DFT results

Task: estimate the DFT-r2SCAN result for La3P2S [I4/mmm].
Answer: volume per atom 27.1 Å³/atom

Task: estimate the DFT-r2SCAN result for Mo2MgEuN4 [P-3m1].
Answer: volume per atom 10.8 Å³/atom

Task: estimate the DFT-r2SCAN result for Sn2Co6Mn3As [P-3m1].
Answer: volume per atom 12.7 Å³/atom

Q: What does r2SCAN+rVV10 give for InCdRhLi2 [R3m]?
A: The volume per atom is 16.6 Å³/atom.